When the neutral Tl vacancy in ZnTlGaO4 (space group R3m, #160) (28-atom cell, from the pure elements) is calculated with DFT-LDA (remark: doubtful: it includes the strain energy of another functional's geometry), the formation enthalpy is 6.84 eV. When the neutral Ge vacancy (next to 1 Ge and 3 Si) in Sn2SiGe3 (space group P3m1, #156) (24-atom cell, from the pure elements) is calculated with DFT (PBEsol), the formation enthalpy is 1.46 eV. We ran DFT-LDA on a neutral Pt-on-S antisite defect (next to 3 Sn) in SnPtS2Se2 (space group P3m1, #156) (24-atom cell, from the pure elements) (remark: doubtful: it includes the strain energy of another functional's geometry) and found that its formation enthalpy is 1.58 eV. When a neutral Cu-on-Ge antisite defect in copper germanium selenide (Cu2GeSe3) (space group Cc, #9) (36-atom cell, from the pure elements) is calculated with DFT (r2SCAN), the formation enthalpy is 0.20 eV. When a neutral Ir-on-Cu antisite defect in Mo3IrCuAl3 (space group P3m1, #156) (32-atom cell, from the pure elements) is calculated with DFT-LDA (remark: doubtful: it includes the strain energy of another functional's geometry), the formation enthalpy is -2.23 eV. We ran SevenNet-0 (machine-learned potential) on the neutral O self-interstitial in SiCO4 (space group C2221, #20) (24-atom cell, from the pure elements) and found that its formation enthalpy is 2.07 eV. When the neutral Pb vacancy in PbSn (space group F-43m, #216) (32-atom cell, Pb-rich) is calculated with PET-MAD-S 1.6 (machine-learned potential), the formation enthalpy is 1.58 eV. We ran DFT (r2SCAN) on a neutral P-on-In antisite (site 2 of 3) in In7PAs6 (space group R3) (28-atom cell, from the pure elements) and found that its formation enthalpy is 2.65 eV. We ran DFT (PBE) on the neutral Y vacancy in YSc2GaN4 (space group R3m, #160) (32-atom cell, from the pure elements) and found that its formation enthalpy is 7.45 eV. We ran DFT (PBEsol) on a neutral Cd-on-Zn antisite defect in Cd2MgZnS3Te (space group Pm, #6) (32-atom cell, from the pure elements) and found that its formation enthalpy is 0.38 eV. We ran rev-vdW-DF2 on a neutral Pb-on-Te antisite defect in rock-salt lead telluride (32-atom cell, Te-rich) (remark: doubtful: it includes the strain energy of another functional's geometry) and found that its formation enthalpy is 3.06 eV. We ran DFT (r2SCAN) on the neutral W vacancy in TiW (space group P21/m, #11) (32-atom cell, Ti-rich) and found that its formation enthalpy is 3.23 eV. We ran BLYP on the neutral Pt vacancy (site 1 of 2) in Pt3Ag (space group Cmmm, #65) (under +0.5% of biaxial strain in the (110) plane, 32-atom cell, Pt-rich) (remark: doubtful: it includes the strain energy of another functional's geometry) and found that its formation enthalpy is -0.05 eV. When the neutral Sb vacancy in Na3SbO3 (space group I-43m, #217) (28-atom cell, from the pure elements) is calculated with MACE-MPA-0 (machine-learned potential), the formation enthalpy is 7.06 eV. When a neutral H interstitial defect in Si2SnGe (space group Pmm2, #25) (24-atom cell, from the pure elements) is calculated with DFT (r2SCAN), the formation enthalpy is 1.24 eV. We ran PBE+D3 on the neutral In vacancy (site 1 of 2) in InAl2N3 (space group Cm, #8) (36-atom cell, from the pure elements) (remark: doubtful: it includes the strain energy of another functional's geometry) and found that its formation enthalpy is 6.38 eV. We ran PBE+D3(BJ) on a neutral Te-on-S antisite defect in Ga2TeS (space group P-6m2, #187) (under +1.5% of biaxial strain in the (0001) plane (on the ordered crystal's own axes), 32-atom cell, from the pure elements) and found that its formation enthalpy is 0.58 eV. When a neutral Zn-on-Mg antisite defect (site 2 of 3) in Mg3ZnO4 (space group Pm, #6) (32-atom cell, from the pure elements) is calculated with MACE-MPA-0 (machine-learned potential), the formation enthalpy is 2.38 eV. When the neutral B vacancy (site 2 of 2) in TiNbB2 (space group Amm2, #38) (28-atom cell, from the pure elements) is calculated with PET-MAD-S 1.6 (machine-learned potential), the formation enthalpy is 3.18 eV. When the neutral P vacancy in Na3Sc3Ag6As4P2 (space group P321, #150) (36-atom cell, from the pure elements) is calculated with SevenNet-l3i5 (machine-learned potential), the formation enthalpy is 2.16 eV. We ran DFT (PBEsol) on the neutral Si vacancy (site 3 of 5) in GeSi5N8 (space group Pm, #6) (28-atom cell, from the pure elements) and found that its formation enthalpy is 11.78 eV. When a neutral Ar interstitial in In3AlN4 (space group Pm) (32-atom cell, from the pure elements) is calculated with DFT (r2SCAN), the formation enthalpy is 6.05 eV. When a neutral Se vacancy (site 1 of 3) in Mo4S5Se3 (space group P3m1) (36-atom cell, from the pure elements) is calculated with RPBE (remark: doubtful: it includes the strain energy of another functional's geometry), the formation enthalpy is 1.74 eV. We ran revPBE on the neutral Ta vacancy in D022 tantalum trialuminide (space group I4/mmm, #139) (36-atom cell, Ta-rich) (remark: doubtful: it includes the strain energy of another functional's geometry) and found that its formation enthalpy is 1.72 eV.